Relaxed structures from a DFT study of Sn on Ga's site at the Ga core of the perfect 60° dislocation in GaAs (F-43m)

They can include metastable forms and reference structures, such as a clean host or a free molecule. Learned potentials proposed many of the starting structures, and made any amorphous part.

The defect in the dipole's cell (As288Ga287Sn, charge +1), relaxed in r2SCAN:
576
Lattice="18.9511 -19.7375 -0.8986 22.6495 19.7375 0.508 0 0 16.0337" pbc="T T T"
As 24.803 -0.422 -0.236
As 22.99 -3.715 0.006
Ga 18.33 -2.88 -0.002
Ga 25.275 -2.855 -0.036
Ga 23.174 -6.18 0.137
As 16.097 -3.755 0.085
As 30.408 -3.467 0.082
As 20.651 -16.86 0.211
Ga 23.03 -16.028 0.207
As 23.191 -13.561 0.237
As 25.605 -10.281 0.231
Ga 20.927 -9.456 0.223
As 20.87 -6.995 0.163
As 27.955 -6.931 0.2
Ga 16.268 -6.195 0.224
Ga 16.134 -16.03 0.269
As 16.28 -13.578 0.328
Ga 25.555 -12.774 0.252
Ga 18.584 -12.741 0.267
As 18.624 -10.286 0.268
Ga 27.952 -9.458 0.27
Ga 30.305 -6.041 0.265
Ga 14.072 -9.478 0.387
As 14.012 -7.057 0.391
Ga 11.645 -3.02 0.417
As 11.138 -0.645 0.383
As 11.787 -10.285 0.512
Ga 32.959 -2.72 0.493
Ga 9.475 -6.369 0.622
As 7.162 -7.049 0.726
As 9.471 -3.988 0.746
As 40.435 -0.435 0.665
As 33.526 -0.302 0.733
Ga 35.942 0.457 0.693
As 36.47 2.877 0.838
Ga 5.172 -2.858 0.877
Ga 1.207 0.443 1.049
Ga 32.145 3.983 1.007
Ga 34.45 7.049 0.961
As 5.71 -0.442 1.075
Ga 8.135 0.327 1.068
As 8.824 2.74 1.139
As 29.902 3.136 1.146
As 32.135 6.368 1.061
Ga 27.561 7.08 1.241
Ga 29.815 10.283 1.165
Ga 11.356 3.443 1.265
As 11.315 5.997 1.25
Ga 13.65 6.915 1.327
As 13.659 9.439 1.275
As 27.523 9.498 1.258
Ga 25.333 13.589 1.341
Ga 25.435 3.752 1.414
As 18.403 6.152 1.408
As 25.312 6.194 1.354
Ga 20.708 6.984 1.404
As 20.669 9.444 1.378
Ga 16.003 10.266 1.35
Ga 22.973 10.283 1.352
As 23.029 12.738 1.382
As 16.068 12.757 1.355
Ga 18.431 13.556 1.399
As 25.505 16.04 1.421
As 14.444 -0.546 1.542
As 16.25 2.833 1.462
As 23.204 2.866 1.504
Ga 18.549 3.687 1.491
As 18.633 16.02 1.459
Ga 21.008 16.866 1.467
As 21.355 -0.439 1.75
Ga 16.67 0.385 1.668
Ga 23.604 0.431 1.733
As 28.247 -0.23 1.769
As 19.512 -3.719 2.025
Ga 21.781 -2.877 1.986
As 26.474 -3.706 2.056
Ga 14.93 -2.93 2.072
Sn 28.95 -2.769 2.144
Ga 30.301 0.947 2.074
Ga 19.544 -16.023 2.223
Ga 22.041 -12.74 2.242
As 22.089 -10.274 2.23
Ga 24.418 -9.47 2.226
As 17.42 -7.014 2.228
As 24.374 -6.992 2.163
Ga 19.696 -6.173 2.16
Ga 26.707 -6.194 2.188
As 17.207 -16.88 2.26
As 19.712 -13.565 2.264
Ga 15.186 -12.726 2.347
As 29.119 -10.326 2.295
Ga 17.485 -9.46 2.277
As 31.484 -6.896 2.309
As 15.201 -10.293 2.376
Ga 12.871 -6.265 2.413
As 12.749 -3.853 2.4
Ga 10.641 -9.519 2.54
Ga 33.865 -6.131 2.457
As 34.041 -3.643 2.512
As 10.614 -7.122 2.599
Ga 36.48 -2.857 2.573
As 36.984 -0.428 2.689
Ga 39.368 0.425 2.679
Ga 6.075 -6.207 2.755
Ga 8.461 -3.097 2.792
Ga 32.604 0.736 2.783
As 6.159 -3.777 2.856
Ga 35.472 3.796 2.863
As 35.543 6.216 2.944
As 2.275 -0.415 3.047
As 33.177 3.094 2.98
As 9.048 -0.73 3.094
Ga 4.653 0.435 3.077
As 5.208 2.862 3.108
Ga 7.655 3.614 3.138
Ga 30.999 7.122 3.09
As 30.966 9.521 3.147
Ga 28.758 3.919 3.172
As 7.761 6.107 3.163
As 28.718 6.322 3.23
Ga 10.14 6.878 3.235
As 12.667 2.701 3.307
As 24.112 9.459 3.349
Ga 12.489 10.302 3.26
Ga 26.394 10.308 3.279
As 26.426 12.742 3.329
Ga 13.146 0.231 3.424
As 26.591 2.934 3.429
Ga 14.985 3.632 3.423
As 14.878 6.119 3.355
As 21.88 6.163 3.413
Ga 17.204 6.964 3.399
Ga 24.157 7.012 3.363
As 17.18 9.442 3.363
Ga 19.509 10.263 3.382
As 19.574 12.729 3.4
Ga 21.904 13.565 3.396
Ga 24.438 16.89 3.441
As 19.761 2.859 3.521
Ga 22.031 3.708 3.495
As 22.103 16.023 3.462
As 17.894 -0.447 3.72
Ga 20.15 0.414 3.714
As 24.808 -0.426 3.785
Ga 27.013 0.528 3.769
As 22.992 -3.714 4.026
Ga 18.33 -2.88 4.007
As 16.097 -3.756 4.094
Ga 25.28 -2.857 4.062
As 20.65 -16.86 4.22
Ga 23.03 -16.029 4.216
As 23.191 -13.561 4.246
As 25.604 -10.282 4.242
Ga 20.927 -9.456 4.233
As 20.87 -6.995 4.173
As 27.953 -6.934 4.225
Ga 16.267 -6.195 4.232
Ga 23.175 -6.178 4.155
Ga 16.134 -16.03 4.278
As 16.28 -13.578 4.337
Ga 25.554 -12.775 4.262
Ga 18.584 -12.741 4.276
As 18.624 -10.286 4.276
Ga 27.951 -9.461 4.282
Ga 30.305 -6.053 4.297
As 30.402 -3.476 4.32
Ga 14.071 -9.479 4.396
As 14.012 -7.058 4.4
Ga 11.644 -3.02 4.425
As 11.138 -0.645 4.391
As 11.786 -10.287 4.521
Ga 32.967 -2.716 4.523
Ga 9.475 -6.369 4.631
As 7.162 -7.048 4.735
As 40.435 -0.435 4.675
Ga 35.94 0.458 4.706
As 9.471 -3.987 4.754
As 33.523 -0.298 4.754
As 36.469 2.877 4.848
Ga 5.172 -2.858 4.886
Ga 32.141 3.975 5.018
Ga 34.448 7.046 4.97
As 5.71 -0.442 5.083
Ga 8.134 0.327 5.076
Ga 1.206 0.443 5.058
As 8.824 2.74 5.148
As 32.133 6.362 5.069
As 29.904 3.113 5.151
Ga 29.815 10.283 5.174
Ga 11.356 3.443 5.274
As 11.315 5.996 5.26
Ga 13.65 6.915 5.336
Ga 27.56 7.082 5.252
As 13.659 9.439 5.286
As 27.522 9.5 5.268
Ga 25.435 3.757 5.429
As 18.403 6.152 5.416
As 25.311 6.197 5.364
Ga 20.708 6.984 5.413
As 20.669 9.445 5.386
Ga 16.003 10.265 5.359
Ga 22.973 10.283 5.361
As 23.028 12.739 5.391
As 16.069 12.756 5.366
Ga 18.431 13.556 5.408
Ga 25.333 13.589 5.35
As 25.505 16.04 5.43
As 16.249 2.833 5.47
As 23.205 2.865 5.514
Ga 18.549 3.687 5.5
As 18.633 16.02 5.473
Ga 21.008 16.866 5.477
As 14.444 -0.546 5.55
Ga 16.67 0.385 5.677
Ga 23.604 0.429 5.749
As 21.354 -0.44 5.76
As 28.278 -0.348 5.791
As 19.509 -3.719 6.035
Ga 21.778 -2.88 6.002
As 26.593 -3.661 6.079
Ga 14.93 -2.931 6.08
Ga 30.276 0.913 6.081
Ga 19.544 -16.022 6.232
As 22.093 -10.271 6.239
Ga 24.422 -9.46 6.236
As 17.419 -7.015 6.237
As 24.385 -6.981 6.173
Ga 19.695 -6.173 6.17
Ga 26.708 -6.145 6.204
Ga 28.924 -2.758 6.18
As 17.207 -16.88 6.269
As 19.713 -13.564 6.272
Ga 22.042 -12.737 6.251
As 29.118 -10.326 6.306
Ga 17.484 -9.46 6.286
As 31.484 -6.902 6.333
Ga 15.185 -12.727 6.356
As 15.2 -10.294 6.385
Ga 12.871 -6.265 6.422
As 12.749 -3.853 6.408
Ga 10.641 -9.52 6.548
Ga 33.863 -6.13 6.466
As 34.038 -3.644 6.537
As 10.614 -7.122 6.607
Ga 36.476 -2.859 6.587
As 36.981 -0.429 6.7
Ga 39.366 0.425 6.689
Ga 6.075 -6.207 6.764
Ga 8.461 -3.096 6.8
Ga 32.578 0.739 6.803
As 6.159 -3.777 6.864
Ga 35.469 3.795 6.873
As 33.175 3.092 6.99
As 35.542 6.215 6.953
As 9.048 -0.73 7.102
As 2.275 -0.415 7.056
Ga 4.653 0.435 7.086
As 5.208 2.862 7.117
Ga 7.655 3.614 7.147
Ga 30.998 7.119 7.097
Ga 28.76 3.909 7.175
As 7.761 6.107 7.172
As 28.719 6.315 7.236
Ga 10.139 6.88 7.244
As 30.966 9.519 7.155
As 12.666 2.702 7.316
Ga 12.489 10.301 7.273
Ga 26.394 10.309 7.288
As 26.426 12.743 7.338
Ga 13.145 0.231 7.432
As 26.596 2.921 7.432
Ga 14.985 3.633 7.431
As 14.877 6.12 7.364
As 21.88 6.163 7.422
Ga 17.204 6.964 7.407
Ga 24.157 7.014 7.372
As 17.18 9.442 7.372
As 24.112 9.46 7.358
Ga 19.509 10.263 7.39
As 19.574 12.729 7.409
Ga 21.904 13.565 7.405
As 19.76 2.859 7.529
Ga 22.031 3.709 7.502
As 22.103 16.023 7.472
Ga 24.438 16.89 7.45
As 17.893 -0.447 7.729
Ga 20.149 0.414 7.722
Ga 27.034 0.507 7.74
As 24.818 -0.43 7.789
As 23.007 -3.71 8.03
Ga 18.328 -2.88 8.017
Ga 25.306 -2.866 8.038
As 16.096 -3.756 8.103
As 20.65 -16.86 8.228
Ga 23.03 -16.027 8.225
As 25.607 -10.278 8.25
Ga 20.928 -9.455 8.241
As 20.872 -6.994 8.181
As 27.956 -6.924 8.227
Ga 16.267 -6.195 8.241
Ga 23.175 -6.174 8.161
As 30.339 -3.436 8.218
Ga 16.13 -16.032 8.287
As 16.279 -13.579 8.345
As 23.192 -13.56 8.254
Ga 25.555 -12.772 8.27
Ga 18.583 -12.741 8.284
As 18.624 -10.286 8.285
Ga 27.951 -9.448 8.29
Ga 30.295 -5.998 8.296
Ga 14.071 -9.479 8.404
As 14.012 -7.058 8.408
Ga 11.644 -3.02 8.433
As 11.138 -0.645 8.399
As 11.786 -10.287 8.529
Ga 32.887 -2.728 8.521
Ga 9.475 -6.37 8.639
As 7.162 -7.049 8.743
As 40.434 -0.435 8.684
Ga 35.925 0.452 8.714
As 9.471 -3.988 8.762
As 33.509 -0.311 8.759
Ga 5.173 -2.858 8.894
As 36.466 2.873 8.857
Ga 32.14 3.976 9.027
Ga 34.447 7.047 8.979
As 5.711 -0.442 9.092
Ga 8.135 0.327 9.085
Ga 1.206 0.443 9.067
As 32.133 6.362 9.078
As 8.824 2.74 9.156
As 29.904 3.112 9.159
Ga 29.815 10.282 9.182
Ga 11.356 3.443 9.282
As 11.315 5.997 9.268
Ga 13.65 6.915 9.345
Ga 27.562 7.079 9.257
As 13.659 9.438 9.297
As 27.523 9.497 9.275
Ga 25.439 3.751 9.428
As 18.403 6.153 9.425
As 25.312 6.194 9.37
Ga 20.707 6.985 9.42
As 20.669 9.445 9.394
Ga 16.003 10.267 9.368
Ga 22.972 10.284 9.369
As 23.029 12.739 9.399
As 16.067 12.757 9.377
Ga 18.429 13.556 9.417
Ga 25.333 13.59 9.359
As 25.506 16.04 9.438
As 16.249 2.833 9.479
As 23.206 2.865 9.52
Ga 18.548 3.687 9.507
As 18.633 16.02 9.483
Ga 21.008 16.866 9.487
As 14.443 -0.546 9.559
Ga 16.669 0.385 9.684
Ga 23.608 0.427 9.746
As 21.357 -0.44 9.765
As 28.275 -0.353 9.788
As 19.513 -3.718 10.041
Ga 21.784 -2.88 10.002
As 26.598 -3.658 10.078
Ga 14.929 -2.93 10.088
Ga 28.939 -2.767 10.139
Ga 30.27 0.909 10.087
Ga 19.543 -16.022 10.24
As 22.093 -10.27 10.247
Ga 24.422 -9.458 10.243
As 17.42 -7.015 10.245
As 24.386 -6.98 10.179
Ga 19.696 -6.172 10.177
Ga 26.71 -6.139 10.204
As 17.206 -16.881 10.277
As 19.713 -13.564 10.28
Ga 22.042 -12.736 10.259
As 29.118 -10.322 10.312
Ga 17.485 -9.46 10.294
As 31.477 -6.89 10.326
Ga 15.185 -12.727 10.364
As 15.201 -10.294 10.393
Ga 12.87 -6.265 10.43
As 12.748 -3.853 10.417
Ga 33.855 -6.123 10.473
As 34.02 -3.637 10.526
Ga 10.641 -9.519 10.556
As 10.614 -7.122 10.616
Ga 36.461 -2.858 10.589
As 36.977 -0.429 10.706
Ga 39.362 0.424 10.696
Ga 6.075 -6.207 10.772
Ga 8.462 -3.097 10.809
Ga 32.573 0.736 10.806
As 6.16 -3.777 10.873
Ga 35.467 3.794 10.88
As 33.174 3.09 10.998
As 35.542 6.214 10.961
As 9.048 -0.73 11.111
As 2.276 -0.415 11.064
Ga 4.654 0.435 11.094
As 5.209 2.862 11.125
Ga 30.998 7.12 11.105
Ga 7.656 3.616 11.155
Ga 28.76 3.91 11.178
As 7.761 6.109 11.18
As 28.719 6.315 11.244
As 30.965 9.52 11.163
As 12.666 2.701 11.324
Ga 10.139 6.883 11.251
Ga 12.486 10.312 11.277
Ga 26.394 10.308 11.295
As 26.426 12.742 11.346
Ga 13.145 0.231 11.441
As 26.595 2.923 11.436
Ga 14.985 3.632 11.44
As 14.878 6.118 11.372
As 21.88 6.164 11.429
Ga 17.204 6.964 11.415
Ga 24.157 7.014 11.376
As 17.18 9.442 11.38
As 24.112 9.46 11.365
Ga 19.509 10.263 11.399
As 19.574 12.728 11.417
Ga 21.904 13.565 11.413
As 19.76 2.86 11.536
Ga 22.031 3.709 11.506
As 22.105 16.022 11.479
Ga 24.44 16.89 11.458
As 17.893 -0.446 11.736
Ga 20.148 0.414 11.726
Ga 27.031 0.509 11.725
As 24.816 -0.429 11.792
As 23.006 -3.71 12.035
Ga 18.328 -2.88 12.021
Ga 25.305 -2.865 12.026
As 16.096 -3.756 12.11
As 20.651 -16.86 12.236
Ga 23.03 -16.027 12.233
Ga 20.928 -9.455 12.248
As 20.872 -6.994 12.189
As 27.956 -6.924 12.23
Ga 16.267 -6.195 12.249
Ga 23.175 -6.174 12.165
As 30.34 -3.436 12.202
Ga 16.13 -16.032 12.295
As 23.192 -13.56 12.262
Ga 25.555 -12.771 12.278
Ga 18.583 -12.741 12.292
As 18.624 -10.286 12.293
As 25.607 -10.278 12.256
Ga 27.951 -9.448 12.296
Ga 30.295 -5.997 12.294
As 16.279 -13.579 12.353
Ga 14.071 -9.479 12.412
As 14.012 -7.058 12.416
Ga 11.644 -3.02 12.442
As 11.138 -0.645 12.408
As 11.786 -10.287 12.537
Ga 32.887 -2.728 12.52
Ga 9.475 -6.369 12.647
As 40.435 -0.435 12.69
Ga 35.925 0.452 12.72
As 7.162 -7.048 12.752
As 9.471 -3.988 12.771
As 33.51 -0.311 12.764
Ga 5.173 -2.858 12.902
As 36.466 2.873 12.864
Ga 32.141 3.977 13.033
Ga 34.448 7.047 12.987
As 5.711 -0.442 13.1
Ga 8.135 0.327 13.093
Ga 1.206 0.443 13.074
As 32.133 6.363 13.086
As 8.824 2.74 13.164
As 29.904 3.115 13.166
Ga 29.815 10.283 13.19
Ga 11.356 3.444 13.29
As 11.315 5.997 13.275
Ga 27.562 7.08 13.264
As 13.659 9.438 13.298
As 27.523 9.498 13.283
Ga 25.435 3.757 13.427
As 18.403 6.152 13.433
As 25.311 6.198 13.376
Ga 13.65 6.915 13.352
Ga 20.708 6.984 13.429
As 20.669 9.444 13.403
Ga 16.003 10.267 13.375
Ga 22.973 10.283 13.378
As 23.029 12.738 13.407
As 16.067 12.757 13.379
Ga 18.429 13.556 13.423
Ga 25.333 13.589 13.367
As 25.506 16.04 13.447
As 16.25 2.833 13.487
As 23.204 2.868 13.526
Ga 18.549 3.687 13.515
As 18.632 16.02 13.482
Ga 21.007 16.866 13.492
As 14.444 -0.546 13.567
Ga 16.67 0.385 13.693
Ga 23.601 0.431 13.743
As 21.353 -0.439 13.771
As 28.275 -0.345 13.781
As 19.509 -3.719 14.048
Ga 21.777 -2.879 14.002
As 26.59 -3.662 14.075
Ga 14.93 -2.93 14.097
Ga 28.918 -2.76 14.095
Ga 30.275 0.913 14.091
Ga 19.544 -16.022 14.248
Ga 24.422 -9.46 14.25
As 24.385 -6.982 14.185
Ga 19.695 -6.173 14.184
Ga 26.708 -6.146 14.205
As 17.207 -16.88 14.285
As 19.713 -13.564 14.289
Ga 22.042 -12.737 14.267
As 22.093 -10.271 14.255
As 29.119 -10.325 14.318
Ga 17.485 -9.46 14.302
As 17.419 -7.015 14.253
As 31.484 -6.9 14.322
Ga 15.185 -12.727 14.372
As 15.201 -10.294 14.401
Ga 12.871 -6.265 14.438
As 12.749 -3.853 14.425
Ga 33.862 -6.129 14.48
As 34.036 -3.642 14.52
Ga 10.641 -9.519 14.565
As 10.614 -7.122 14.624
Ga 36.475 -2.859 14.593
As 36.983 -0.429 14.71
Ga 39.367 0.425 14.703
Ga 6.075 -6.207 14.78
Ga 8.461 -3.097 14.818
Ga 32.579 0.738 14.809
As 6.159 -3.777 14.881
Ga 35.468 3.794 14.887
As 33.174 3.092 15.006
As 35.542 6.215 14.969
As 9.048 -0.73 15.119
As 2.275 -0.416 15.072
Ga 4.653 0.435 15.102
As 5.209 2.862 15.133
Ga 30.999 7.122 15.113
Ga 7.656 3.615 15.163
Ga 28.762 3.914 15.183
As 7.761 6.108 15.187
As 30.966 9.521 15.172
As 12.667 2.702 15.333
As 28.719 6.318 15.252
Ga 10.139 6.88 15.259
Ga 12.489 10.303 15.281
Ga 26.394 10.308 15.304
Ga 13.146 0.231 15.449
As 26.591 2.939 15.441
Ga 14.985 3.633 15.448
As 14.878 6.12 15.38
As 21.88 6.163 15.438
Ga 17.204 6.964 15.424
Ga 24.158 7.012 15.387
As 17.18 9.443 15.388
As 24.112 9.459 15.374
Ga 19.509 10.263 15.407
As 19.574 12.729 15.425
As 26.426 12.742 15.354
Ga 21.904 13.565 15.421
As 19.761 2.859 15.545
Ga 22.031 3.709 15.515
As 22.103 16.022 15.486
Ga 24.438 16.89 15.466
As 17.894 -0.447 15.745
Ga 20.15 0.414 15.735
Ga 27.005 0.528 15.687
